Simulation summary

Calculations on the gas-phase reaction CH3N(CH3)CH2CH2NCH2 → CH3N(CH2)CH3 + CH2NCH2 with a collision-limit estimate on ωB97M-V//PBE0-D3(BJ) with Lindemann falloff (remark: not checked against measurements) yield a log10 of the upper-bound first-order rate constant (s⁻¹) at 300 °C under 100 Pa of N2 of -5.8.
Calculations on the aqueous cleavage of the Si-O bond of Si(OH)3-OSiF3 (a cluster model of SiO2) by HF (3 further explicit waters, etchant at 1 mol/L, an alternative to the lowest path found, associative path) with ωB97M-V/C-PCM//B3LYP-D4 (remark: this method missed its lab check) yield a free energy of activation ΔG_act (25 °C, max. rise from reactants or any prior minimum) of 53.9 kJ mol⁻¹.
With LDA, we obtain for the 8-formula-unit anatase TiO2 supercell with 1 Sn substituted for Ti ((101) film at -2% biaxial strain, space group Cm, the ideal anatase cell's axes) (remark: not checked against measurements) a lattice parameter a of 3.796 Å, a unit cell parameter b of 3.683 Å, a unit-cell edge length c of 9.602 Å, a V/f.u. of 33.52 Å^3 and a maximum lattice angle deviation from 90° of 2.6 degrees.
Calculations on the fluorine-gold pair (F(i)–Au(Si)) in Si-I (charge +1, spin 1/2, about Cs symmetry, nucleus: Si with 3 Si at 2.33 to 2.36 Å and 1 Au at 2.44 Å, 4.18 Å from the atom with the most spin, mean of 2 alike) with HSE06 yield a net unpaired spin inside the atomic Voronoi polyhedron of 0.076 electrons, a PAW-sphere s spin population of the atom of 0.003 electrons, a p-orbital spin population in the atom's PAW sphere of 0.026 electrons and a Nd↑ − Nd↓ in the atom's PAW sphere of 0.002 electrons.
With PBEsol on HSE06 geometries, we obtain for interstitial C (charge +2; 3.9 Å into the amorphous SiO2 from the interface; nearest its centre are C at 0.0 Å, O at 1.2 Å and O at 1.4 Å) in a stack of SiO2 on 4H-SiC(11-20) (remark: atoms' shifts narrowly missed their lab check; one small model of the interface; includes a wider rearrangement of the stack; not converged with the cell's size) an initial-state O 1s binding energy shift due to the defect, for a single atom 1.2 Å from the defect centre of 0.27 eV, an initial-state O 1s binding energy shift due to the defect, for a single atom 1.4 Å from the defect centre of 1.06 eV, an initial-state Si 2p binding energy shift due to the defect, for a single atom 1.9 Å from the defect centre of -0.05 eV, an initial-state Si 2p binding energy shift due to the defect, for a single atom 2.5 Å from the defect centre of 0.60 eV, a defect-induced O 1s core-level binding energy shift (initial-state approximation, single atom at 2.8 Å from the defect centre, lower-valued of 2 groups there) of 0.22 eV and an initial-state O 1s core-electron binding energy shift (ΔCEBE) induced by the defect on one atom lying 2.8 Å from its centre, the higher in value of 2 classes at that radius of 0.41 eV.
Calculations on an ordered alloy with B substituting for 1 of 6 Al atoms in AlN (P63mc, hexagonal) (WZ structure, P31m Al5BN6 cell, charge state q = 0, tension ∥ [0001], other σij = 0) with r2SCAN yield a B-N bond length (most elongated bond of this type) under a tensile strain of 8.1% of 1.847 Å and a B-N bond length (most elongated bond of this type) under a tensile strain of 8.8% of 1.924 Å.
With a collision-limit estimate on PBE0-D3(BJ), we obtain for the gas-phase reaction Mg(OH)2 → Mg(OH) + OH (remark: not checked against measurements) a log10 of an upper bound on the high-pressure rate constant in s⁻¹ at 200 °C of -30.2, a log10 of an upper bound on the high-pressure rate constant in s⁻¹ at 300 °C of -22.0 and a log10 of an upper bound on the high-pressure rate constant in s⁻¹ at 400 °C of -16.2.
With a collision-limit estimate on ωB97M-V//PBE0-D3(BJ), we obtain for the gas-phase reaction Ag(hfac)(PEt3) → Ag(hfac) + PEt3 (hfac: hexafluoroacetylacetonato) (remark: not checked against measurements) a log10 of an upper bound on the high-pressure rate constant in s⁻¹ at 200 °C of -0.4, a log10 of an upper bound on the high-pressure rate constant in s⁻¹ at 300 °C of 3.0 and a log10 of an upper bound on the high-pressure rate constant in s⁻¹ at 400 °C of 5.4.
Calculations on the reaction [C4H9O3P]H* + MoCl5 → [C4H9O3P]MoCl4* + HCl at a full inhibitor layer of butylphosphonic acid (bound by BuPO3H2 + OH* → PC4H10O3* + H2O; 3.4 per nm²) on a-TiO2 slab with 4.1 surface OH per nm² (surface cell area 1.46 nm²) with r2SCAN+rVV10 (remark: not checked against measurements; one patch of a glass that a learned potential made) yield an E(separated products) − E(separated reactants) of 0.32 eV.
Calculations on a neutral tungsten vacancy (V(W)) in W2C (P-31m, trigonal) (element-rich limits at μi = μi(pure element) or where a vacancy formation energy reaches zero, other compounds neglected) with PBEsol on r2SCAN geometries (remark: not checked against measurements) yield a formation energy under W-rich conditions of 1.87 eV and a formation energy under C-rich conditions of 1.76 eV.
Calculations on an O atom (bonded to 4 In; 3.49 Å from the defect) at an O vacancy (charge +2; the missing O was bonded to 3 In and 1 Zn; nearest metals Zn at 1.9 Å, In at 2.3 Å, In at 2.4 Å, In at 2.6 Å and In at 3.4 Å) in amorphous In-Ga-Zn-O (In:Ga:Zn = 3:1:2) with r2SCAN (remark: not checked against measurements; a learned potential made the glass; includes a lasting rearrangement of the glass; without the cell's charged background, about 0.2 eV higher per unit of positive charge; with the core hole its sign may differ) yield an initial-state chemical shift of the O 1s binding energy from its mean in the defect-free film of -0.41 eV and an initial-state oxygen 1s core-electron binding energy minus that of the same atom without the defect of -0.28 eV.
With r2SCAN+rVV10, we obtain for tricarbonyl(trimethylenemethane)ruthenium adsorbed on a full inhibitor layer of ethanol (bound by EtOH → C2H5O* + ½ H2; 5.4 per nm²), less one molecule per cell, on Co(0001) (clean surface) (surface cell area 1.47 nm²) (remark: the reference layer relaxed to a lower form) a shortest H···H distance between the molecule and an inhibitor of 2.24 Å, a vertical distance of the precursor's Ru above the undisturbed layer's highest heavy atom of 2.7 Å and a net Bader charge on the adsorbed molecule of -0.02 e.
With r2SCAN, we obtain for a tin-on-aluminum substitution (Sn(Al)) in ordered Sc0.125Al0.875N (Cm, monoclinic) (ordered-alloy cell, site 2a, N coordination number 4, mean interatomic distance to these N atoms 1.91 Å) a QTAIM charge of the Sn atom with the defect in the +1 charge state of 2.03 e, a QTAIM charge of the Sn atom with the defect in the 0 charge state of 1.51 e, a QTAIM charge of the Sn atom with the defect in the -1 charge state of 1.08 e and a QTAIM charge of the Sn atom with the defect in the -2 charge state of 0.58 e.
With HSE06 on r2SCAN geometries, we obtain for an O atom (bonded to 1 In, 1 Ga and 1 Zn; 3.20 Å from the defect) at an O vacancy (charge +2; the missing O was bonded to 1 In, 1 Ga and 1 Zn; nearest metals In at 2.5 Å, Zn at 2.7 Å, Ga at 2.8 Å, Zn at 3.0 Å and In at 3.1 Å) in low-density amorphous InGaZnO4 (5.24 g/cm³) (remark: such values missed their lab check; a learned potential made the glass) a ¹⁷O C_Q of 5.58 MHz.
With r2SCAN, we obtain for an O atom (neighbours Ga at 1.90 Å (which has 4 O), Ga at 2.04 Å (5 O), Zn at 2.05 Å (4 O); 2.38 Å from the defect) at an O vacancy (charge +2; the missing O was bonded to 2 In, 1 Ga and 1 Zn; nearest metals In at 2.1 Å, Ga at 2.2 Å, Zn at 2.5 Å, Zn at 3.6 Å and In at 3.6 Å) in amorphous In-Ga-Zn-O (In:Ga:Zn = 1:3:2) (remark: such values missed their lab check; a learned potential made the glass) a ¹⁷O C_Q of -3.95 MHz and a ηQ of 0.54.
With CCSD(T)//ωB97X-D3(BJ), we obtain for gaseous POBr3 (name: tribromooxophosphorus) (remark: not checked against measurements) a vertical ionization energy of 11.11 eV, an adiabatic ionization potential of 10.67 eV, a vertical electron affinity (VEA) of 0.89 eV, an EA_ad of 2.20 eV and a vertical electron detachment energy of the anion of 3.25 eV.
Calculations on the reaction Si-O + H2 → Si-H + H-O of one molecule with one Si-O bond in p-OSG (SiCOH) with 2 CH3 per 3 Si (cell composition Si27C18O45H54) (for one 1.62 Å Si–O bond selected for low transition-state energy, attacked Si coordinated by 3 O and 1 C, leaving O by 2 Si, Si–O–Si angle 136°) with r2SCAN+rVV10 (remark: barely checked against measurements; the glass is a bond-switching model; probably about 0.2 eV too low, to judge by coupled cluster on molecules) yield an energy of the activated complex relative to the free gas and the bare glass of 2.50 eV and a barrier height from the molecule's lowest-energy configuration adjacent to the bond of 2.60 eV.
Calculations on BaTaSe3 (P63/mmc) (r2SCAN structure) with PBEsol (remark: without dispersion, so weakly bound layers or chains may lie too far apart) yield a ρλ along the a axis at constant λ of 58.0 ×10⁻¹⁶ Ω m², a ρλ along the c axis at constant λ of 28.0 ×10⁻¹⁶ Ω m² and a ratio λ/⟨σ⟩ of mean free path to direction-averaged conductivity (constant λ) of 42.7 ×10⁻¹⁶ Ω m².
With HSE06-D3(BJ)//r2SCAN+rVV10 with a ωB97M-V cluster correction, we obtain for the etch step (*O)3SiF + HF(g) → (*O)2SiF2 + *OH (HF breaking the Si-O back bond, with a neighbouring group of the surface as the proton's relay) on non-crystalline SiO2 with free OH at an areal density of 1.4 nm⁻² (Si center, neighbors before reaction F (1.58 Å), O (1.62 Å), O (1.64 Å) and O (1.66 Å), scission of the 1.62 Å bond, 1.45 nm² cell) (remark: r2SCAN+rVV10 missed its lab check on barriers; one patch of a glass that a learned potential made; one site of one small amorphous model; the surface is metastable, as it has a lower form) an energy barrier from the adsorbed reactants to the transition state of 1.66 eV, a TS energy relative to isolated reactants of 1.28 eV and a reverse barrier of 2.49 eV.
With r2SCAN with HSE06 band edges, we obtain for arsenic in an interstitial position (As(i)) in zinc-blende AlP (F-43m, cubic) (remark: a lower state may be missing; the guest may have taken a host atom's site; an unsure finite-size correction) a (3+/+) transition level above the valence band of 0.44 eV and a (3+/+) transition level below the conduction band of 1.84 eV.
Calculations on the elementary step AlH(CH3)2Cl* + Ti(CH3)Cl2* → Ti(CH3)2Cl2* + AlH(CH3)Cl* on Al-terminated Al3Ti(110) with rev-vdW-DF2 (remark: this method puts whole depositions too far uphill) yield a ΔE_rxn (species adsorbed separately) of -0.38 eV.
Calculations on the TiBr4* + H* -> TiBr3* + HBr* step on the Si-terminated C54-TiSi2(111) slab with harmonic transition-state theory on optB88-vdW//rev-vdW-DF2 (remark: the same calculation in rev-vdW-DF2 missed its lab check on barriers) yield a common logarithm of the rate constant of the forward reaction in s⁻¹ per site, at 200 °C and unit coverages of 1.1, a common logarithm of the rate constant of the forward reaction in s⁻¹ per site, at 300 °C and unit coverages of 3.3, a common logarithm of the rate constant of the forward reaction in s⁻¹ per site, at 400 °C and unit coverages of 4.8 and a log10(k_rev/s⁻¹) at 300 °C, per site at unit coverages of 10.5.
With PBEsol, we obtain for interstitial O at the Σ11 (113)[1-10] symmetric tilt grain boundary in L12 Al3Sc (solute concentration at the boundary of 1 atom/1.11 nm²) (remark: not checked against measurements) an energy of the solute at its most stable segregation site minus that at an interstitial site in bulk Al3Sc of -1.04 eV.
Calculations on gaseous SiHBr3 (name: tribromosilane) with ωB97X-D3(BJ) yield a charge on the Si atom from Hirshfeld population analysis (HPA) of 0.28 e, a charge on the H atom from Hirshfeld population analysis (HPA) of -0.05 e and a Hirshfeld net atomic charge on each bromine of -0.08 e.